First-principles data

PET-OMat-S (machine-learned potential) gives a neutral aluminum antisite on the gallium site in ScZnGaAl (No. 47) (32-atom cell, from the pure elements) a formation energy of 0.11 eV.

HSE06 gives Hf4Ta4Mn3Ru5 (P-43m) a theoretical band gap of 0.00 eV.

TM gives gallium replacing aluminum in V6MoAl (No. 38) (1 in 4) a density of states within about 0.4 eV of the Fermi level of 1.112 states/eV per atom.

r2SCAN predicts that the (100) facet of Hf2Mo3Ge4 (No. 14) (12.8 Å film) has a work function of 4.55 eV.

HSE06 gives a neutral Sb vacancy in BaAu2SnSb (I-4m2) (25-atom cell) a density of states within about 0.4 eV of the Fermi level of 0.403 states/eV per atom.

N12 gives Ca2AgInSe4 (No. 121) a mean electron effective mass of 0.22 electron masses.

SevenNet-0 (machine-learned potential) gives the (110) facet of Fe2Ir (No. 12) (5.3 Å film) a surface energy of 2.85 J/m².

TM gives an atomically thin sheet of Sn2TeS6 (No. 162) (1 layer) an electron affinity of 4.82 eV.

r2SCAN predicts that a neutral sulfur-site vacancy (next to 4 Cd) in MgCd5S2Se4 (No. 146) (24-atom cell, from the pure elements) has a formation energy of 3.25 eV.

MACE-MPA-0 (machine-learned potential) predicts that CrMn2Si (No. 123) has an elastic constant C44 of 124.2 GPa, a Poisson's ratio (Hill average) of 0.255, a longitudinal speed of sound in a polycrystal of 6.504 km/s, a transverse speed of sound in a polycrystal of 3.731 km/s and an elastic Debye temperature of 555.0 K.

BEEF-vdW gives phosphorus replacing arsenic (4-fold site) in CaPdAs2 (No. 11) (1 in 16) a density of states within about 0.4 eV of the Fermi level of 0.350 states/eV per atom.

r2SCAN predicts that the (10-10) facet of Hf2Ni4ZnGa (No. 164) (10.5 Å film) has a mean distance to the nearest neighbour of 2.426 Å, a distance between the film's outermost nuclei of 9.144 Å and a shortest distance between two atoms of 2.351 Å.